First-principles data

HSE06 run on monoclinic HfO₂, tungsten-on-hafnium substitution paired with a silicon-on-hafnium substitution, charge +1, spin 1/2, about C1 symmetry, nucleus: W with 7 O at 1.91 to 2.22 Å, part of the defect and with the most spin (remark: transition-metal guests' couplings missed their lab check; much of the isotropic part may be the PAW potential's error; the PAW potential made test molecules' isotropic parts too large; the orbital term is left out, and may be large; the isotropic part lacks core polarization; in a test radical the isotropic part was over 25% off the all-electron value) finished: ¹⁸³W isotropic hyperfine coupling constant = -174 MHz
DD-PBE0 on HSE06 geometries run on HfZrO₄ in Pc, no. 7, tungsten-on-hafnium substitution paired with a gallium-on-hafnium substitution, polar orthorhombic phase, Hf and Zr in alternate (001) planes, charge -1, spin 1, about C1 symmetry, nucleus: W with 7 O at 1.99 to 2.30 Å, part of the defect and with the most spin (remark: transition-metal guests' couplings missed their lab check; much of the isotropic part may be the PAW potential's error; the PAW potential made test molecules' isotropic parts too large; the orbital term is left out, and may be large; the isotropic part lacks core polarization) finished: ¹⁸³W isotropic hyperfine coupling constant = -198 MHz